Simulation summary

* Sr2Ca2Bi2S in I4/mmm: PET-MAD-S 1.6 (machine-learned potential) ΔHf -1.51 eV per atom
* (010) GeS2 surface in Fdd2, 20.7 Å film: vdW-DF3-opt2 CBM depth below vacuum 4.83 eV
* (110) HfZr2Cu surface in P4/mmm, 11.1 Å film: r²SCAN surface energy 1.79 J m-2
* orthorhombic RuB2, antimony incorporated on the ruthenium sublattice (Sb_Ru), 1 in 8: GGA-PBEsol substitution energy 6.39 eV
* SrSbO2Cl in Cmcm, neutral antisite antimony on the strontium sublattice (Sb_Sr), 30-atom cell: GGA-PBEsol net spin magnetisation per cell 0.999 μ_B, maximum spin magnetic moment on a single atom 0.235 μ_B
* MgSc4PdCu2 in R-3m, nickel incorporated on the palladium sublattice (Ni_Pd), 1 in 4: HSE N(E) within ~0.4 eV of EF 0.600 states/eV per atom
* Ru4Zn2GaGe in P4/mmm, neutral vacancy on the gallium sublattice (V_Ga), 32-atom cell, from the pure elements: MS1 (remark: doubtful: it includes the strain energy of another functional's geometry) formation enthalpy 4.25 eV
* TiTa8 in I4/mmm: EAM (force field) volume 18.0 A^3/atom